Computed values

According to DFT-r2SCAN, hexagonal CsNaTe in P-6m2 has a mean atomic volume of 43.3 Å³ per atom.
According to DFT-r2SCAN, L12 Pt3Ag ([001] axis strained by +1.6%, remaining dimensions unchanged) (remark: doubtful) has a density of states N(E) averaged over approximately E_F ± 0.2 eV of 0.899 states/eV per atom.
At the DFT-r2SCAN level, tetragonal Sc5Co4Cu in P4/mmm (remark: doubtful: the cells may be in different spin or electronic states, so their differences needn't come from the stated change) shows a mean atomic volume of 15.3 Å³ per atom.
According to DD-RSH-CAM, trigonal Y2CN2O2 in P-3m1 (ε_biax = -1.5% in the (0001) plane) has a theoretical lowest direct bandgap of 6.288 eV.
At the DFT-PBEsol level, monoclinic HfZr2O6 in Cm shows a mean atomic volume of 13.5 Å³ per atom.
At the r2SCANh level, monoclinic Sr3Al2As3P in C2 (-2.4% [100] uniaxial strain) shows a theoretical lowest direct bandgap of 2.099 eV.
According to HSEsol, rhombohedral Li4RaSb2 in R-3m has a bulk modulus of 31 GPa.
According to PET-OMAD-S (machine-learned potential), Ba2Pt2SnSbGe4 in Amm2 has a transverse acoustic velocity v_T in polycrystalline form of 1.968 km/s and a Debye characteristic temperature from elastic data of 230.2 K.
At the DFT-PBEsol level, orthorhombic magnesium orthovanadate (Mg3V2O8) in Cmce (+3.6% [001] uniaxial strain) shows a minimum optical phonon frequency ω_min at the Γ point (imaginary modes negative) of 133.2 cm^-1, an ε_∞ (isotropic average) of 3.788 and a n_∞ (orientational average) of 1.946.
At the DFT-r2SCAN level, tetragonal MnIrGa in I4mm (at the lattice parameters of MnCoGa) shows a density of states N(E) averaged over approximately E_F ± 0.2 eV of 0.759 states/eV per atom, an average Fermi velocity of 3.248 10⁵ m/s, a spin polarisation near the Fermi level of -46.00 % and a largest atomic spin magnetic moment of 3.696 Bohr magnetons.
At the TM level, tetragonal BeLi2Cl4 in I-42m shows a mean atomic volume of 20.6 Å³ per atom.
At the DFT-PBEsol level, Zn2GaAl3O8 in R-3m (-1.2% biaxial strain in the (0001) plane) shows a minimum optical phonon frequency ω_min at the Γ point (imaginary modes negative) of 180.1 cm^-1, a direction-averaged lattice contribution to the thermal conductivity at 300 K of 27.96 W/(m K), a lattice contribution to the thermal conductivity normal to the c axis at 300 K of 27.52 W/(m K), a phonon thermal conductivity along the c-axis at 300 K of 28.82 W/(m K) and an average κ_L at 300 K (isotopically pure) of 28.64 W/(m K).
At the DFT-r2SCAN level, monoclinic Ba2SrPbTe3S in Pm shows a mean separation ⟨d⟩ between tellurium and its 6 closest neighbors of 3.396 Å and a mean separation ⟨d⟩ between sulfur and its 6 closest neighbors of 3.276 Å.
According to HISS, SrCdF4 in I41/a has a minimum optical phonon frequency ω_min at the Γ point (imaginary modes negative) of 62.61 cm^-1.
According to DFT (LDA), orthorhombic CoPt in Pmma (remark: not the ground state) has a magnetic moment of 0.00 μ_B/atom. When CoPt (CuAu type, P4/mmm) is measured, the saturation moment per atom is 1 μB (0 K, ordered state).
According to SevenNet-0 (machine-learned potential), NaLi2KI4 in I-42m has a mean atomic volume of 43.1 Å³ per atom.